First-principles data

DFT (r2SCAN) predicts that yttrium orthoniobate (YNbO4) [P21/c] ((001) plane strained biaxially by +2.4%, remaining dimensions unchanged) has an energy relative to the unstrained cell of 16.89 meV/atom and a mean in-plane stress, positive in tension of 8.563 GPa. rVV10 gives AlInAs2 [P-3m1] (under 3 GPa) a change in volume of -6.439 %. PET-MAD-S 1.6 (machine-learned potential) gives BaNi2PAs [I4mm] (biaxial ε∥ = -0.5%, (001) plane) an energy relative to the unstrained cell of 0.335 meV/atom and a mean in-plane stress, positive in tension of -0.552 GPa. MACE-MPA-0 (machine-learned potential) predicts that RuCo [P3m1] has a volume of 12.6 Å³/atom.